First-principles data

[DFT-r2SCAN] ZrSiO4 in I41/amd, zirconium vacancy, net spin 2 μB at charge +2 and 1 μB at charge +1 (remark: the spin is unsure; from an extrapolated curve; such values missed their lab check): structural relaxation energy of the q = +2 state from the atomic positions of the q = +1 state = 0.65 eV, S (q = +2, from the q = +1 geometry) = 14
[B3LYP-D4/C-PCM] the aqueous oxidation of the Si-Si bond of SiH2F-SiH3 (a cluster model of silicon) by H2O2 with F⁻, 3 further explicit waters, etchant at 1 mol/L, its parts already together, multistep oxidation (remark: this method missed its lab check): Gibbs free energy at 25 °C of the upper point relative to the lower point (points taken from the ωB97M-V barrier) = 34.6 kJ/mol
[LAK on r²SCAN geometries] SiGe (F-43m) with Zn on 3.12% of the Ge sites (7.3×10²⁰ cm⁻³), ordered alloy, periodic array of neutral dopants, at the undoped r2SCAN lattice, no spin-orbit coupling (remark: not checked against measurements; the band is ill-defined at some k-points): unfolded-band spectral weight at k_F = 67 %, Zn character of the band at the Fermi surface = 11 %, fraction of the band on the replaced host atom prior to doping, at the Fermi surface = 1.8 %
[LAK on r²SCAN geometries] amorphous Ga-Zn oxide (Ga:Zn = 1:1), O atom (bonded to 1 Ga and 3 Zn at 1.92 to 2.18 Å), defect-free, quenched sample 4 (remark: such values missed their lab check; a learned potential made the glass): ¹⁷O quadrupolar coupling constant C_Q = -2.37 MHz
[optB88-vdW//rev-vdW-DF2] elementary step Al(C2H5)3F* → Al(C2H5)2F* + C2H5* on RuAl(110) with mixed Al/Ru termination (remark: the same calculation in rev-vdW-DF2 missed its lab check; a bond is so stretched that an adsorbate may be little more than its pieces): forward activation barrier from the adsorbed reactant = 0.04 eV
[DFT-r2SCAN] GaN in P63mc, F interstitial at a threading edge dislocation, Burgers vector 1/3⟨11-20⟩, line along [0001], glide plane (1-100), core structure: 8 ring, one defect per 10.4 Å of line (remark: this method missed its lab check in Si; the clean core has a lower form, which was corrected for; the core shifts or is rebuilt, so it depends on the defects' spacing): binding energy to the dislocation in charge state -1 (positive = attractive) = 3.83 eV, binding energy to the dislocation in charge state +1 (positive = attractive) = 4.58 eV, binding energy to the dislocation in charge state 0 (positive = attractive) = 4.50 eV
[r²SCAN with semicore states] amorphous In-Ga-Zn-O (In:Ga:Zn = 10:1:1), O atom (bonded to 3 In and 1 Ga at 1.86 to 2.41 Å), defect-free, quenched sample 5 (remark: such values missed their lab check; a learned potential made the glass): ¹⁷O quadrupolar coupling constant C_Q = 3.79 MHz
[RPBE on r²SCAN+rVV10 geometries] polar o-phase (Pca21) Hf0.5Zr0.5O2(001) with RuAl(110) top and bottom contacts shorted together, 8 cation planes thick, ordered alloy, CsCl-type RuAl strained to fit the film, abrupt single-domain model, polarization counted from cubic fluorite, with 1/2 N added for each outermost cation at its top interface, polarized toward the top interface (remark: not checked against measurements; includes any change in the interface's reconstruction): energy relative to the stoichiometric interface (N2 reference at 0 K, uncorrected) = -0.79 eV per N added
[DD-r²SCAN] monoclinic HfO2 in P21/c, Sc on Hf's site next to a vacancy of O, on the O site with 3 Hf neighbours at a mean 2.08 Å, net spin 1 μB at charge +2 and 0 μB at charge +1: generalized coordinate change ΔQ, charge states +2/+1 = 3.27 amu^½ Å, maximum atomic displacement between charge states +2 and +1 = 0.25 Å
[PBE0-D3(BJ)/SMD//B3LYP-D4] aqueous Ge(OH)F2-SiH3 + HF2⁻ reaction (Ge–Si cleavage, SiGe cluster model), 3 further explicit waters, etchant at 1 mol/L, associative path (remark: this method missed its lab check; the change with temperature is unreliable; ωB97M-V's barriers for Ge and SiGe are far above those from measured etch rates): log₁₀(k_TST/s⁻¹) per bond (80 °C, [etchant] = 1 M) = -10.4
[DFT-r2SCAN] AlP (F-43m) with Be on 3.12% of the Al sites (7.6×10²⁰ cm⁻³), periodic array of neutral dopants, at the undoped r2SCAN lattice, site symmetry -43m (remark: not checked against measurements): mean NN distance d_NN of Be = 2.239 Å, deviation of the beryllium position from the ideal site = 0.00 Å, average nearest-neighbor distance of the replaced atom in the undoped crystal = 2.372 Å
[ωB97M-V//ωB97X-D3(BJ)] pre-reaction complex of the gas-phase protolysis RhF5I + HI → RhF4I2 + HF, doublet (remark: not checked against measurements; spin-contaminated; a ground state's spin is unsure): enthalpy minus the summed enthalpies of the isolated reactants, all at 298 K = -84.8 kJ/mol
[LAK on r²SCAN geometries] amorphous In-Ga-Zn oxide (In:Ga:Zn = 2:1:2), In atom (bonded to 5 O; 3.53 Å from the defect) at interstitial H (charge +1; as a hydroxyl; nearest metals Zn at 2.3 Å, Ga at 2.5 Å, Zn at 2.5 Å, In at 2.7 Å and Ga at 2.9 Å) (remark: such values missed their lab check, which had only other elements; a learned potential made the glass): ¹¹⁵In quadrupole coupling C_Q (eQV_zz/h) = 224 MHz
[HSE06-D3(BJ)//r²SCAN+rVV10] bare α-quartz SiO2(0001), closed by siloxane bridges, etch step (*O)3SiF + HF(g) + NH3(g) → (*O)2SiF2 + *OH + NH3(g) (HF breaking the Si-O back bond, with NH3 as the proton's relay; once the site has reacted with 1 HF), 1.44 nm² cell (remark: r2SCAN+rVV10 missed its lab check on barriers): activation barrier relative to the adsorbed reactants = 0.35 eV, transition state energy E_TS referenced to the free reactants = -0.61 eV, reverse barrier from the adsorbed products = 0.11 eV, max(E_later − E_earlier) over all pairs of states on the reaction pathway, desorption included = 0.79 eV
[HSE06 on r²SCAN geometries] amorphous In-Zn oxide (In:Zn = 1:3), O atom (bonded to 2 In and 2 Zn; 3.33 Å from the defect) at interstitial H (charge +1; as a hydroxyl; nearest metals Zn at 2.4 Å, Zn at 2.4 Å, Zn at 2.6 Å, Zn at 2.6 Å and In at 2.6 Å) (remark: such values missed their lab check; a learned potential made the glass): ¹⁷O quadrupolar coupling constant C_Q = 2.54 MHz
[r²SCAN-D4//ωB97X-D3(BJ)] vapor-phase elimination of atomic H from BH2(NiPr2) to give BH(NiPr2) (remark: not checked against measurements): D_0 = 4.27 eV
[DD-r²SCAN] β-Si3N4 in P63/m, Al on Si's site next to Si on N's site, on the N site with 3 Si neighbours at a mean 1.74 Å, net spin 0 μB at charge 0 and 1 μB at charge -1, in a metastable form at charge 0 (remark: a lower electronic state was found; one charge is never the lowest (negative U); the pair isn't bound at some charges; such values missed their lab check): vertical photoluminescence energy for electron capture at charge 0 = 2.13 eV, vertical defect-to-conduction-band transition energy, initial charge -1 = 4.73 eV, vertical optical emission energy, defect to valence band, charge -1 before capture = 2.22 eV, vertical hole photoionization energy of the defect in charge state 0 = 4.82 eV
[transition-state theory on RPBE//r²SCAN+rVV10] hydrogen-covered germanium (110) surface, reaction SiH3CH3(g) + H* → SiH2CH3* + H2(g) (exchange with a surface group; the two bonds swap partners) at a surface Ge atom, 1.36 nm² cell (remark: not checked against measurements): log10 of the rate in s⁻¹ per unoccupied site for gas-phase reactant at 1 Torr crossing the barrier at 300 °C = -19.7, log10 of the rate in s⁻¹ per unoccupied site for gas-phase reactant at 1 Torr crossing the barrier at 400 °C = -16.3, log10 of the rate in s⁻¹ per unoccupied site for gas-phase reactant at 1 Torr crossing the barrier at 500 °C = -13.9
[RPBE ΔSCF on r²SCAN+rVV10 geometries] bare TiN(100), surface Ti atom (bonded to 5 N, and to O and Al of the adsorbate; 0.1 Å below the adsorbate-free surface's top heavy atom) beside the adsorbed product of the step AlMe2(OiPr) → AlMe(OiPr)* + Me*, coverage 0.86 per nm² (remark: its lab check passed, but had no case like this; the program warned about the relaxation's electronic state; its calibration, in a metal, may not carry over; the product may have lower forms): Ti 2p3/2 binding energy (referenced to the Fermi level, calibrated to one measured line) = 454.52 eV
[DD-r²SCAN] HfZrO4 in Pc, fluorine–hydrogen complex (F_O–H_i), on the O site with 1 Hf + 2 Zr neighbours at a mean 2.11 Å, net spin 1 μB at charge -1 and 0 μB at charge -2 (remark: one charge is never the lowest (negative U)): generalized coordinate change ΔQ, charge states -1/-2 = 7.90 amu^½ Å, maximum atomic displacement between charge states -1 and -2 = 1.00 Å
[DD-PBE0 on HSE06 geometries] cubic Y2O3 in Ia-3, calcium–nitrogen complex (Ca_Y–N_O), charge +2, spin 1, on the Y site with 6 O at a mean 2.28 Å, about C1 symmetry, nucleus: Y with 5 O at 2.16 to 2.31 Å and 1 N at 2.70 Å, 2.7 Å from the atom with the most spin: Voronoi spin population of the atom = 0.012 electrons
[rev-vdW-DF2] the reaction NiCp(NO)* → Ni(cyclo[CCHCHCHCH])(NO)* + H* on Ni/Si-terminated NiSi(111) precovered with 2.6 N(CH3)2 per nm², 1.16 nm² cell (remark: this method missed its lab check on clean surfaces' barriers; the layer rearranges into a higher form than its reference, and a lower one may exist; an adsorbed state may be short-lived; a lower path may have been missed): forward activation barrier from the adsorbed reactant = 1.63 eV
[DFT-r2SCAN] Si→W substitution at the coincident-site-lattice interface of C54 TiSi2(001) and cubic 3C-SiC(111) (Si-terminated), substituting on the most open Si site, one solute atom per 0.59 nm², matched at 3:7 surface cells, rotated by 10.7°, SiC strained by 1.6% and 1%, with a the shortest axis and c the longest (remark: not checked against measurements; an idealized interface, with no sites tried inside the SiC): solute binding energy relative to a substitutional site in bulk TiSi2, negative if bound = -2.73 eV
[r²SCAN with semicore states] amorphous InGaZnO4 quenched at 3 K/ps, Ga atom (bonded to 5 O at 1.86 to 2.00 Å), defect-free, quenched sample 6 (remark: such values missed their lab check; a learned potential made the glass): NQCC C_Q for Ga-71 = -7.5 MHz